First-principles data

We ran TM on a neutral Pt vacancy (Vac(Pt)) in PtVHf₂N (space group P4/mmm, no. 123) (30-atom cell) and found that its density of states within about 0.4 eV of the Fermi energy is 0.598 states/eV per atom, its spin polarization P close to the Fermi level is -19.33 %, its total magnetic moment per cell is 6.741 μB and its largest local magnetic moment (spin contribution) is 0.946 μB.